otavite (CdCO3) (R-3c) (-3.6% biaxial strain in the (10-10) plane, other dimensions held) was studied in GGA-PBE, where its softest optical mode frequency at q = 0 (negative if unstable) equals 63.09 cm⁻¹, its mean electronic dielectric constant ε<sub>∞</sub> equals 3.331 and its n<sub>∞</sub> (orientational average) equals 1.825. Measurements on unstrained CdCO3 (calcite type, R-3c) find a refractive index of 1.828 (at 589 nm, in the basal plane).

InSn (No. 67) (at a pressure of 0.5 GPa) was studied in GGA-PBE, where its softest optical mode frequency at q = 0 (negative if unstable) equals 18.06 cm⁻¹.

Ge<sub>2</sub>Sn<sub>5</sub>C<sub>5</sub> (No. 8) was studied in PET-OMAD-S (machine-learned potential) (remark: doubtful: it relaxed to a cell whose proportions differ from the given one's by over 8%), where its softest optical mode frequency at q = 0 (negative if unstable) equals -163.5 cm⁻¹.

In<sub>3</sub>GaP<sub>3</sub>Sb (No. 25) was studied in GGA-PBEsol, where its softest optical mode frequency at q = 0 (negative if unstable) equals 42.33 cm⁻¹.